We ran RPBE + harmonic transition-state theory on rescaled r2SCAN geometries and vibrations on S hopping between interstitial positions in Ti2N [No. 136] (at rest S takes a site of N and pushes that atom out, in the fastest direction, along [001], under 1 bar of S2, as if the solution stayed dilute and no compound formed) (remark: not checked against measurements; the lowest interstitial has a host atom off its site, which may take a high barrier to reach; in the undisturbed crystal it would dissolve less, bind to vacancies more strongly and perhaps move faster; one saddle of the network is mostly a move of host atoms, with an assumed prefactor; reaching this path from the most stable site may cost more) and found that its log10 permeability in atoms/(m·s) at 400 °C is 13.9 and its log10 permeability in atoms/(m·s) at 800 °C is 15.0.
When a vanadium atom occupying a Si lattice site paired with a Mg atom occupying a Si lattice site in 4H-SiC [No. 186] (4H polytype, charge -1, on the Si site with 4 C at 1.88 to 1.89 Å and the Si site with 4 C at 1.89 to 1.90 Å, atom: V with 4 C at 1.82 to 1.96 Å, part of the defect) is calculated with PBEsol ΔSCF on r2SCAN geometries (remark: such values missed their lab check, which had only other elements; less sure, as charge may have moved towards the hole), the V 2p core-level binding-energy shift relative to vanadium (V) on the Si site at charge +1 is -1.07 eV.
When the Ge_2O≡Ge• dangling bond with added SH, near the HfO2/Ge(001) interface (0.3 Å into the Ge from interface 2, the lower (001) face of Ge against HfO2) is calculated with HISS (remark: one site in one model; the site was built around H, so may be tight; a lower structure may be missing; a nearby site is lower; a lower state of another sort isn't counted; not checked against measurements), the binding energy (positive if bound) relative to a free SH radical, charge 0 before and after is 1.58 eV, the E_bind (gas-phase SH radical reference, >0 = bound), EF at midgap of Ge is 1.39 eV and the E_bind (gas-phase SH radical reference, >0 = bound), EF = E_CBM of Ge is 0.93 eV.
When the gas-phase ion-pair formation e⁻ + MgPhCl → MgPh⁺ + Cl⁻ + e⁻ is calculated with PBE0-D3(BJ)//ωB97X-D3(BJ) (remark: not checked against measurements), the thermodynamic threshold energy at 0 K is 7.83 eV.
When a single Cl adatom on bare β-Si3N4(0001) is calculated with r2SCAN+rVV10 (remark: not checked against measurements; a lower site may have been missed; probably depends on the cell's size; the surface is metastable, as it has a lower form; one such structure, met by chance), the adsorption energy vs. the gas-phase atom in the incorporated or restructured geometry is -3.530 eV.
When Be-doped InAlP2 (P-4m2, 3.12% of Al sites substituted, 3.4×10²⁰ cm⁻³) (ordered alloy, periodic array of neutral dopants, at the undoped r2SCAN lattice, no spin-orbit coupling) is calculated with DFT (r2SCAN) (remark: not checked against measurements), the hole Fermi energy Ev − EF of the undoped host at equal hole density in the rigid-band approximation is 0.151 eV and the Fermi-level density of states N(EF) for the same number of holes in rigid host bands is 4.2e+21 per eV per cm³.
We ran DFT (r2SCAN) on a Ga atom (bonded to 5 O; 2.57 Å from the defect) at an O vacancy (charge +2; the missing O was bonded to 1 In and 2 Ga; nearest metals Ga at 2.1 Å, In at 2.2 Å, Ga at 2.6 Å, Ga at 2.8 Å and In at 3.6 Å) in amorphous In-Ga-O with In:Ga = 2:1 (remark: such values missed their lab check; a learned potential made the glass; includes a lasting rearrangement of the glass) and found that its ⁷¹Ga quadrupole coupling constant (C_Q) is 26.7 MHz and its asymmetry ηQ of the quadrupole coupling tensor is 0.54.
When the Ta-C pair (Ta on Mo's site and interstitial C) in Mo [Im-3m] (108-site supercell, 2.22 Å apart, sharing 4 host neighbours, C beside 5 Mo) is calculated with RPBE on rescaled r2SCAN geometries (remark: not checked against measurements), the E_bind (> 0 attractive, < 0 repulsive) is 0.145 eV.
We ran DD-PBE0 + transition-state theory with r2SCAN prefactors on H_i in a-Ga-Zn-O (Ga:Zn = 1:2) (156-atom sample no. 3) (remark: a learned potential made the glass; the activation energy is too high, to judge by measurements) and found that its common logarithm of the defect's diffusion coefficient in cm² s⁻¹, charge state +1, 100 °C is -19.2 and its common logarithm of the defect's diffusion coefficient in cm² s⁻¹, charge state +1, 200 °C is -15.4.
We ran DFT (r2SCAN) on near-interface O_C–H complex in the SiO2/4H-SiC(11-20) system (2.5 Å into the 4H-SiC from interface 1) (remark: one site in one model; a metastable level in HSE06; the same calculation in HSE06 missed its lab check) and found that its E(+1/0) − EV in terms of the 4H-SiC valence band edge is 2.53 eV and its E(0/-1) − EV in terms of the 4H-SiC valence band edge is 2.01 eV.
We ran r2SCAN-D4//ωB97X-D3(BJ) on the gas-phase dissociation ScCp2H → ScCp2 + H (remark: not checked against measurements) and found that its bond strength (BDE, 0 K) is 2.81 eV.
When the reaction O-H* + SiMe3(NHSiMe3) → O-SiMe3* + SiMe3(NH2) (first ligand exchange) on hydroxylated monoclinic HfO2(-111) surface with terminal and bridging OH densities of 2.3 and 2.3 nm⁻², respectively (1.31 nm² cell) is calculated with r2SCAN+rVV10 (remark: not checked against measurements; other bonds change too), the E_rxn (separated products vs. separated reactants) is -0.92 eV, the reaction energy to the adsorbed product state, referenced to the separated reactants, before desorption is -2.21 eV and the desorption energy of the gaseous product is 1.29 eV.
When Ba-doped rock-salt CaO (1 Ba replacing Ca in 16 formula units) (stress-free, space group Im-3m) is calculated with r2SCAN+rVV10 (remark: not checked against measurements), the oxygen character of the valence-band-edge states is 0.89, the barium character of the valence-band-edge states is 0.08, the Ca weight at the conduction band minimum (CBM) is 0.91 and the Ba weight at the conduction band minimum (CBM) is 0.06.
When the peracetic-acid-mediated oxidation of the Si-C linkage of Si(OH)2F-CH3 (cluster model of low-k OSG) in water (3 further explicit waters, etchant at 1 mol/L, multistep oxidation) is calculated with LC-ωPBE-D3(BJ)/SMD//B3LYP-D4 (remark: this method missed its lab check; in ωB97M-V/SMD it lies below a neighboring minimum, so is no barrier from that side), the ΔG‡(TS1) vs. separated reactants (Si–O formation + H transfer, 25 °C) is 62.9 kJ/mol.
We ran DFT (r2SCAN) on ZnO (wurtzite), Be content 8.33% of cation sites ((0001) film at +3% biaxial strain, one quasi-random Zn44Be4O48 cell) (remark: the same calculation in HSE06 missed its lab check) and found that its calculated VBM–CBM gap (counting any defect levels) is 1.52 eV.
We ran HSE06-D3(BJ)//r2SCAN+rVV10 on the etch step (*O)3Si(OH) + H2O(g) + H2O(g) → (*O)2Si(OH)2 + *OH + H2O(g) (H2O breaking the Si-O back bond, with a second H2O as the proton's relay) on amorphous SiO2 with 1.4 free OH per nm² (at the Si that starts bonded to O at 1.62, O at 1.63, O at 1.65 and O at 1.66 Å, whose 1.66 Å bond breaks, 1.45 nm² cell) (remark: not checked against measurements; one patch of a glass that a learned potential made; one site of one small amorphous model; the surface is metastable, as it has a lower form) and found that its coadsorption energy E_coads of both reactant molecules (negative = bound) is -1.32 eV, its energy of reaction for infinitely separated reactants and products is -1.72 eV, its E(adsorbed products) − E(separated reactants) is -2.18 eV and its desorption energy of the gas-phase product is 0.46 eV.
When the cluster-model (Si10, H-capped, (100)-like) edge SiHF-Si bond under oxidation by peracetic acid (PAA) with HF in aqueous solution (3 further explicit waters, etchant at 1 mol/L, its parts already together, an alternative to the lowest path found, one-step oxidation) is calculated with r2SCAN-D4/SMD//B3LYP-D4 (remark: this method missed its lab check), the largest free energy barrier at 25 °C measured from the reactants or any preceding minimum is 50.2 kJ/mol.
We ran hybrid DFT (HSE06) on monoclinic HfO2, space group P21/c, doped with potassium (6.25% of cation sites) and containing 4.69% compensating oxygen vacancies (stress-free, one quasi-random Hf30K2O61 cell) and found that its mean static k value at fixed strain is 16.8, its lowest principal low-frequency permittivity at constant strain, electronic plus ionic is 14.8, its second-largest principal static permittivity at constant strain is 17.8 and its highest principal component of the static clamped-strain permittivity is 17.8.
We ran LC-ωPBE-D3(BJ)/SMD//B3LYP-D4 on the aqueous-phase reaction of HF with SiH(SiH3)2-SiH3 (Si cluster model) that breaks the Si-Si bond (6 further explicit waters, etchant at 1 mol/L, direct path with no adduct) (remark: this method missed its lab check) and found that its Gibbs free energy of the reactant complex relative to the separated reactants at 25 °C is 27.4 kJ/mol, its ΔG(TS) relative to separated reactants (Si–F formation, Si–Si scission, H transfer, 25 °C) is 133.5 kJ/mol and its ΔG of the product complex vs. separated reactants (25 °C) is -22.4 kJ/mol.
When Y_{Zr} in m-ZrO2 (charge 0, spin 1/2, about C1 symmetry, nucleus: Zr with 7 O at 2.05 to 2.25 Å, 2.17 Å from the atom with the most spin) is calculated with hybrid DFT (HSE06) (remark: a lower, rearranged state exists; the isotropic part is numerically unsure by about 3 MHz; the isotropic part lacks core polarization), the ⁹¹Zr principal hyperfine coupling constant of smallest magnitude is 9.86 MHz, the intermediate-magnitude principal value of the ⁹¹Zr hyperfine tensor is 10.8 MHz and the ⁹¹Zr hyperfine interaction tensor eigenvalue of greatest magnitude is 12.1 MHz.
We ran r2SCAN-D4/SMD//B3LYP-D4 on Si-H scission by HF2⁻ (aq., SiH(GeH3)(OH)-H cluster for SiGe) (3 further explicit waters, etchant at 1 mol/L, associative path) (remark: this method missed its lab check) and found that its largest free energy barrier at 25 °C measured from the reactants or any preceding minimum is 54.1 kJ/mol and its log10 k (Eyring, per bond, k in s⁻¹, 25 °C, 1 M etchant) is 3.3.
When B diffusion along the coincidence interface of Ir(111) with Ti-terminated TiN(111) (matched at 16:13 surface cells, rotated by 13.9°, TiN strained by 0.8% and 0.8%) is calculated with RPBE (remark: the same calculation in r2SCAN missed its lab check; an idealized interface), the migration activation energy Em of the B interstitial along [-101] is 2.14 eV and the migration activation energy Em of the B interstitial along [1-21] is 2.14 eV.
When the band of the bend of GeH bonded to three Si (2 modes per cell) at the reacting site after the step Si-H* + Hf(NEtMe)4 → Si-Hf(NEtMe)3* + HNEtMe on Si0.5Ge0.5(100)-(2×1):H (one H bonded to each dimer atom) (1.2 nm² cell) is calculated with DFT (PBEsol) (remark: not checked against measurements; one random arrangement of the alloy; the product may have lower forms; rough, from few k-points), the total in-plane IR intensity per cell (both components added) is 450 km/mol.
When the etch step *Zn + *OH + HF(g) + NH3(g) → *Zn-F + H2O(g) + NH3(g) (HF turning OH into H2O, with NH3 as the proton's relay, with its F going to Zn) on amorphous InGaZnO4 surface with an OH density of 6.9 nm⁻² (1.16 nm² cell) is calculated with ωB97M-V//r2SCAN+rVV10 (remark: not checked against measurements; a higher saddle may lie on the way; one patch of a glass that a learned potential made; the product is barely a minimum; the saddle covers only a later part of the step; the saddle covers only part of the step; the surface is metastable, as it has a lower form), the energy barrier of the back reaction from the adsorbed products is 0.03 eV.